Simulation summary

| formula | symmetry | case | theory | remark | result |
|---|---|---|---|---|---|
| sinoite (disilicon dinitride oxide) | - | diffusion of interstitial Sb, path: the lowest for long-range travel along one line, charge -1 | r²SCAN | a rival form or path lies close; not checked against measurements | diffusion barrier at -1.5% volume change under isotropic (hydrostatic) strain 0.950 eV; diffusion barrier at +1.5% volume change under isotropic (hydrostatic) strain 0.737 eV; migration energy at +2% biaxial strain in the (001) plane 0.648 eV; migration barrier Em, uniaxially stressed along [100] to -1% strain 0.829 eV; migration barrier Em, uniaxially stressed along [100] to +1% strain 0.851 eV |
| copper(I) oxide | Pn-3m, #224 | diffusion of interstitial Pd, path: the lowest for long-range travel, charge 0 | r²SCAN | a rival form or path lies close; not checked against measurements | diffusion barrier at -1.5% volume change under isotropic (hydrostatic) strain 0.322 eV; diffusion barrier at +1.5% volume change under isotropic (hydrostatic) strain 0.343 eV; Em at -2% biaxial (001) in-plane strain, most favourable orientation 0.257 eV; Em at +2% biaxial (001) in-plane strain, most favourable orientation 0.209 eV; minimum hopping barrier among orientations at ε = -1% under uniaxial stress σ ∥ [110] 0.313 eV; minimum hopping barrier among orientations at ε = +1% under uniaxial stress σ ∥ [110] 0.291 eV |
| zinc blende boron nitride | - | migration of the Sc_B–V_B pair, path: the lowest for long-range travel, charge -3 | r²SCAN | not checked against measurements | diffusion barrier at -1.5% volume change under isotropic (hydrostatic) strain 4.492 eV; diffusion barrier at +1.5% volume change under isotropic (hydrostatic) strain 4.467 eV; Em at -2% biaxial (001) in-plane strain, most favourable orientation 4.446 eV; Em at +2% biaxial (001) in-plane strain, most favourable orientation 4.334 eV; minimum hopping barrier among orientations at ε = -1% under uniaxial stress σ ∥ [110] 4.483 eV; minimum hopping barrier among orientations at ε = +1% under uniaxial stress σ ∥ [110] 4.342 eV |
| hafnon (hafnium silicate) | - | diffusion of interstitial Mo, path: the lowest for long-range travel along one line, charge +2 | r²SCAN | the supercell may bias an open shell's anisotropy; not checked against measurements | diffusion barrier at -1.5% volume change under isotropic (hydrostatic) strain 1.137 eV; diffusion barrier at +1.5% volume change under isotropic (hydrostatic) strain 1.014 eV; migration energy at -2% biaxial strain in the (001) plane 1.338 eV; migration energy at +2% biaxial strain in the (001) plane 0.787 eV; minimum hopping barrier among orientations at ε = -1% under uniaxial stress σ ∥ [100] 1.196 eV; minimum hopping barrier among orientations at ε = +1% under uniaxial stress σ ∥ [100] 1.060 eV |
| gallium phosphide | - | diffusion of interstitial Au, path: the lowest for long-range travel, charge -1 | r²SCAN | a rival form or path lies close; not checked against measurements | diffusion barrier at -1.5% volume change under isotropic (hydrostatic) strain 1.071 eV; diffusion barrier at +1.5% volume change under isotropic (hydrostatic) strain 1.100 eV; Em at +2% biaxial (001) in-plane strain, most favourable orientation 1.075 eV; minimum hopping barrier among orientations at ε = -1% under uniaxial stress σ ∥ [110] 1.050 eV; minimum hopping barrier among orientations at ε = +1% under uniaxial stress σ ∥ [110] 1.066 eV |
| cubic scandia | - | diffusion of interstitial N, path: the lowest for long-range travel, charge +3 | r²SCAN | a rival form or path lies close; not checked against measurements | diffusion barrier at -1.5% volume change under isotropic (hydrostatic) strain 0.531 eV; diffusion barrier at +1.5% volume change under isotropic (hydrostatic) strain 0.629 eV; Em at -2% biaxial (001) in-plane strain, most favourable orientation 0.514 eV; Em at +2% biaxial (001) in-plane strain, most favourable orientation 0.648 eV; minimum hopping barrier among orientations at ε = -1% under uniaxial stress σ ∥ [110] 0.547 eV; minimum hopping barrier among orientations at ε = +1% under uniaxial stress σ ∥ [110] 0.568 eV |
| MgO | Fm-3m | F migration by the vacancy mechanism, path: the lowest for long-range travel, on O's site, paired with a vacancy of O, charge +3 | r²SCAN | the pair may not be bound; not checked against measurements | diffusion barrier at -1.5% volume change under isotropic (hydrostatic) strain 1.708 eV; diffusion barrier at +1.5% volume change under isotropic (hydrostatic) strain 1.524 eV; Em at -2% biaxial (001) in-plane strain, most favourable orientation 1.792 eV; Em at +2% biaxial (001) in-plane strain, most favourable orientation 1.474 eV; minimum hopping barrier among orientations at ε = -1% under uniaxial stress σ ∥ [110] 1.578 eV; minimum hopping barrier among orientations at ε = +1% under uniaxial stress σ ∥ [110] 1.514 eV |
| zinc-blende ZnS | F-43m | Si migration by the vacancy mechanism, path: the lowest for long-range travel, on Zn's site, paired with a vacancy of Zn, charge 0 | r²SCAN | not checked against measurements | diffusion barrier at -1.5% volume change under isotropic (hydrostatic) strain 2.202 eV; diffusion barrier at +1.5% volume change under isotropic (hydrostatic) strain 2.308 eV; Em at -2% biaxial (001) in-plane strain, most favourable orientation 1.991 eV; Em at +2% biaxial (001) in-plane strain, most favourable orientation 2.183 eV; minimum hopping barrier among orientations at ε = -1% under uniaxial stress σ ∥ [110] 2.178 eV; minimum hopping barrier among orientations at ε = +1% under uniaxial stress σ ∥ [110] 2.242 eV |
| rutile GeO2 | P42/mnm | Br migration by the interstitial mechanism, path: the lowest for long-range travel, charge -1 | r²SCAN | a rival form or path lies close; not checked against measurements | diffusion barrier at -1.5% volume change under isotropic (hydrostatic) strain 1.075 eV; diffusion barrier at +1.5% volume change under isotropic (hydrostatic) strain 1.055 eV; migration energy at +2% biaxial strain in the (001) plane 0.659 eV; minimum hopping barrier among orientations at ε = -1% under uniaxial stress σ ∥ [100] 1.149 eV; minimum hopping barrier among orientations at ε = +1% under uniaxial stress σ ∥ [100] 1.078 eV |
| zinc-blende AlAs | F-43m | In migration by the vacancy mechanism, path: the lowest for long-range travel, on Al's site, paired with a vacancy of Al, charge -3 | r²SCAN | a rival form or path lies close; not checked against measurements | diffusion barrier at -1.5% volume change under isotropic (hydrostatic) strain 1.897 eV; diffusion barrier at +1.5% volume change under isotropic (hydrostatic) strain 1.954 eV; Em at -2% biaxial (001) in-plane strain, most favourable orientation 1.677 eV; Em at +2% biaxial (001) in-plane strain, most favourable orientation 1.827 eV; minimum hopping barrier among orientations at ε = -1% under uniaxial stress σ ∥ [110] 1.847 eV; minimum hopping barrier among orientations at ε = +1% under uniaxial stress σ ∥ [110] 1.911 eV |